When BaCu2Te2 [Pnma] (temperature: 300) is calculated with Boltzmann equation in PET-MAD, on a structure that the potential relaxed and DFT didn't, the fractional contribution of the wave-like channel to κ_ph at T = 300 K from the BTE using a machine-learning potential (MLP) is 26.86 %, the relative weight of the four-phonon channel in the scattering of phonons that carry heat, from MLIP-based Boltzmann transport at 300 K is 16.9 %, the κ-weighted median phonon MFP (MLIP, BTE, 300 K) is 9.0 nm, the lattice thermal conductivity along the a axis at 300 K from the Boltzmann transport equation with a machine learning interatomic potential is 0.64 W/(m·K), the lattice thermal conductivity κ_b at 300 K from BTE calculations with an ML potential is 0.80 W/(m·K) and the κ_L along c at 300 K (MLIP-BTE) is 0.52 W/(m·K). In experiments on it, the thermal conductivity is 0.9 W/(m K) (α-BaCu2S2 type, 298 K, without added Cu).
We ran DFT-r2SCAN on KEr4Ge4 (001) [Pnma] and found that its work function is 2.39 eV.
When Sn2Te3 [P-3m1] is calculated with Eliashberg theory (on r2SCAN's linear response, with PBEsol's spin-orbit correction), the r2SCAN electronic specific heat coefficient γ, including any spin-orbit correction is 9.64 mJ/(mol K²), the anisotropic Eliashberg T_c (r2SCAN, with any spin-orbit correction) is 2.5 K, the EPC constant λ is 0.75, the isotropic Eliashberg T_c is 2.4 K, the r2SCAN Fermi-surface spread of the superconducting gap Δ_k, including any spin-orbit correction is 45 % and the r2SCAN London penetration depth λ_L in the clean limit, including any SOC correction is 74 nm.
We ran DFT-r2SCAN on ordered Mg0.5Cd0.5Se [P-4m2] and found that its average volume per atom is 27.5 Å^3/atom.